Computed values

Within r²SCAN, with faces that a learned potential relaxed and DFT didn't, La3Ru [Pnma, no. 62] is found to have a 5 nm particle formation energy from slabs optimized with a machine learning potential rather than DFT of -0.008 eV atom⁻¹.

Within r²SCAN, with faces that a learned potential relaxed and DFT didn't, CsFeF4 [P4/mmm, no. 123] is found to have a 5 nm particle formation energy from slabs optimized with a machine learning potential rather than DFT of -2.776 eV atom⁻¹.